Calculated properties

compound & symmetry & theory & remark & highest optical phonon frequency at Γ [cm-1] \\
\hline
monoclinic Zn5CdS4Te2 & Cm, #8 & PET-MAD-S 1.6 (machine-learned potential) & without LO-TO splitting & 316 \\
tetragonal AlZn2YMg & I-4m2, #119 & GGA-PBEsol & without LO-TO splitting & 305 \\